Compound; Symmetry; Case; Theory; V/N [Å^3/atom]
Mg4NiPtS8; C2/m; +0.8% uniaxial strain along [100]; PET-OMAD-S (machine-learned potential); 19.2